DFT results

| formula | case | method | remark | isotropic ⁶⁹Ga hyperfine coupling a [MHz] | axial ⁶⁹Ga hyperfine coupling b (A∥ = a + 2b) [MHz] |
|---|---|---|---|---|---|
| wurtzite gallium mononitride | lithium-arsenic pair (Li_Ga–As_N), charge +1, spin 1/2, about C1 symmetry, nucleus: Ga with 4 N at 1.93 to 1.97 Å and 1 Li at 2.58 Å, 4.12 Å from the atom with the most spin | r2SCAN on HSE06 geometries | a lower, rearranged state exists; the isotropic part lacks core polarization; in a test radical the isotropic part was over 25% off the all-electron value | -25.6 | 1.88 |